DFT results

1. RhTi<sub>3</sub>V<sub>4</sub>S<sub>14</sub> in P3, trigonal, (0001) surface plane: r²SCAN adsorption energy of whole H2 in r2SCAN -0.37 eV
2. Ba<sub>2</sub>RhO<sub>4</sub> in I4/mmm, tetragonal, (001) surface plane: r²SCAN adsorption energy of whole H2 in r2SCAN -0.15 eV
3. half-Heusler YPdSb in F-43m, cubic, (100) surface plane: r²SCAN adsorption energy of whole H2 in r2SCAN -0.27 eV
4. TiNi<sub>15</sub>Cu<sub>14</sub>H<sub>16</sub> in P1, triclinic, (001) surface plane: r²SCAN adsorption energy of whole H2 in r2SCAN -0.27 eV
5. RuNbO4 in P21/c, (11-1) surface: r²SCAN adsorption energy of whole H2 in r2SCAN -0.98 eV
6. Y<sub>6</sub>Mg<sub>3</sub>O<sub>2</sub>N<sub>2</sub>Se<sub>6</sub>F<sub>2</sub> in P-1, triclinic, (112) surface plane: r²SCAN adsorption energy of whole H2 in r2SCAN -0.14 eV
7. Rb<sub>3</sub>Cr<sub>7</sub>O<sub>12</sub> in C2/m, monoclinic, (101) surface plane: r²SCAN adsorption energy of whole H2 in r2SCAN -0.07 eV
8. NdMo6S8 in R-3, (11-20) surface: r²SCAN adsorption energy of whole H2 in r2SCAN -0.35 eV
9. β′-YMg<sub>7</sub>, (001) surface plane: r²SCAN adsorption energy of whole H2 in r2SCAN -0.18 eV
10. Hf8Cu5Pb2 in I4/mmm, (001) surface: r²SCAN adsorption energy of whole H2 in r2SCAN -0.33 eV
11. Sr3Ru2O9 in R-3m, (0001) surface: r²SCAN adsorption energy of whole H2 in r2SCAN -0.08 eV
12. Mg<sub>3</sub>HfTa<sub>6</sub>O<sub>20</sub> in P2/c, monoclinic, (010) surface plane: r²SCAN adsorption energy of whole H2 in r2SCAN -0.24 eV